{"compound": "Ta11Cr", "space_group": "Cmmm", "system": "ε_biax = +1.6% in the (100) plane", "method": "r²SCAN", "volume [Å³/atom]": 18}
{"compound": "ordered Cd0.25Zn0.75Te", "space_group": "P-4m2", "method": "MACE-MPA-0 (machine-learned potential)", "volume [Å³/atom]": 31}
{"compound": "AuSn4InSb4", "space_group": "P2", "system": "-1.5% uniaxial strain along [001]", "method": "PET-OMat-S (machine-learned potential)", "volume [Å³/atom]": 28}
{"compound": "TaRuPd4", "space_group": "F-43m", "method": "r²SCAN", "volume [Å³/atom]": 16}
{"compound": "C6H4F4Br2P2", "space_group": "P-1", "system": "under 4.5 GPa pressure", "method": "HSE06+D3", "volume [Å³/atom]": 13}
{"compound": "COS", "space_group": "R3m", "system": "under 6 GPa pressure", "method": "HSE06+D3", "volume [Å³/atom]": 16}
{"compound": "TiRuPt2Si5", "space_group": "P3m1", "system": "[0001] axis strained uniaxially by -0.75%", "method": "GGA-PBEsol", "volume [Å³/atom]": 16}
{"compound": "La2SiBr2", "space_group": "P-3m1", "method": "HSE06+D3(BJ)", "volume [Å³/atom]": 32}
{"compound": "FePt2Ni", "space_group": "P4/mmm", "system": "-0.75% biaxial strain in the (001) plane", "method": "rMS-RPBEl", "volume [Å³/atom]": 13}
{"compound": "Ba2Mg6In", "space_group": "P-3m1", "method": "WC", "volume [Å³/atom]": 29}
{"compound": "ordered Hf0.5Ti0.5Zr2Si2", "space_group": "P4/m", "method": "GGA-PBEsol", "volume [Å³/atom]": 18}
{"compound": "ScAsO4", "space_group": "P2_1/c", "method": "r²SCAN", "volume [Å³/atom]": 10}
{"compound": "Ca3SnGe5P6", "space_group": "Cm", "method": "PET-OMat-S (machine-learned potential)", "volume [Å³/atom]": 22}
{"compound": "Cs2SnF6", "space_group": "Fm-3m", "method": "PET-MAD-S 1.6+D3(BJ) (machine-learned potential)", "volume [Å³/atom]": 21}
{"compound": "ordered Hf0.75Ti0.25TaSi", "space_group": "Amm2", "system": "ε_biax = +1% in the (001) plane", "method": "r²SCAN", "volume [Å³/atom]": 17}
{"compound": "Al6Si5", "space_group": "R-3c", "system": "under 20 GPa pressure", "method": "PET-OMAD-S (machine-learned potential)", "volume [Å³/atom]": 16}